DFT results

At the optB88-vdW//rev-vdW-DF2 level, the reaction MoF6* + Si* → MoF5* + SiF* on Si-terminated tetragonal MoSi2(112) (remark: this method puts whole depositions too far uphill; the surface itself rearranges) shows a reaction energy with each species adsorbed separately of -0.50 eV.

According to r²SCAN+rVV10//rev-vdW-DF2, the reaction CHNH* → CH* + NH* on Mo(111) (remark: not checked against measurements) has a reaction energy with each species adsorbed separately of -0.90 eV.